r²SCAN+rVV10 run on bare Ru(10-10), 0.92 nm² cell (remark: r2SCAN+rVV10's magnetism here may be an artefact) finished: work function = 4.86 eV
RPBE//r²SCAN+rVV10 run on clean Cu(100), 1.01 nm² cell finished: work function = 4.34 eV
r²SCAN+rVV10 run on H-covered Mo(110) at a coverage of 4.8 H atoms/nm², starting from the clean surface, 0.84 nm² cell (remark: this method missed its lab check on level shifts) finished: work function = 4.64 eV, change in work function from the unmodified surface = -0.02 eV